DFT results

| Crystal | Symmetry | Case | lab value | Theory | Remark | Result |
|---|---|---|---|---|---|---|
| orthorhombic ordered In₀.₇₅Ga₀.₂₅Te₀.₇₅Se₀.₂₅ | Immm | under uniaxial strain of +1.6% in the [100] direction | - | r²SCAN | - | a-axis length 6.169 Å; cell parameter along the b axis 6.108 Å; lattice parameter c 11.98 Å; mass density 6.446 g/cm³; nearest-neighbor distance averaged over all atoms 2.941 Å; shortest center-to-vertex distance in the Te coordination polyhedron 2.959 Å |
| rhombohedral ordered AgTa₀.₅Nb₀.₅O₃ | R3̄ | - | - | mBJ | doubtful | hole eff. mass (directional harmonic avg.) 2.244 m_0 |
| trigonal GaInNAs | P3m1 | - | - | PET-MAD-S 1.6 (machine-learned potential) | - | cell volume per atom 19.0 A^3/atom |
| Mg3SnSe2Te2 | Pmmm | +2.25% uniaxial strain along [001] | - | GGA-PBEsol | - | density of electronic states g(E) within roughly 0.2 eV on either side of the Fermi level 0.070 states/eV per atom; strain energy 3.010 meV per atom; uniaxial normal stress (compression negative) 1.725 GPa |
| monoclinic MoReSe₄ | Cm | fixed MoReS₄ cell | - | rev-vdW-DF2 | - | nearest-neighbor distance averaged over all atoms 2.498 Å; average Se-site bond length (3 nearest neighbors) 2.511 Å |
| CdZn3F8 | C2/m | - | - | GGA-PBEsol | - | cell volume per atom 12.5 A^3/atom |
| GaN | P63/mmc | - | GaN (P63mc): density 6.1 g/cm³ (298 K) | GGA-PBE | - | mass density 6.974 g/cm³; nearest-neighbor distance averaged over all atoms 2.153 Å; a-axis length 3.005 Å; lattice parameter c 5.097 Å; shortest Ga nearest-neighbor distance 2.153 Å |
| rhombohedral BiSbTe₃ | R3̄m | under uniaxial strain of +1.5% in the [11̄00] direction | - | PBE+D3(BJ) | - | strain energy 1.121 meV per atom; uniaxial normal stress (compression negative) 0.748 GPa |